(001)-oriented tetragonal FePt2 surface in No. 141, slab thickness = 23.0 Å / LDA (remark: doubtful: it includes the strain energy of another functional's geometry) / specific surface energy 3.09 J/m^2
(110)-oriented cubic Rh2NiGe surface in No. 225, slab thickness = 4.2 Å / GGA-PBEsol / specific surface energy 1.89 J/m^2
orthorhombic LiO3 (lithium ozonide) in No. 44, (100) facet, slab thickness = 6.8 Å / LDA (remark: doubtful: it includes the strain energy of another functional's geometry) / specific surface energy 0.42 J/m^2
(110)-oriented tetragonal Ir4Ni5 surface in No. 139, slab thickness = 16.5 Å / PET-OMat-S (machine-learned potential) / specific surface energy 2.50 J/m^2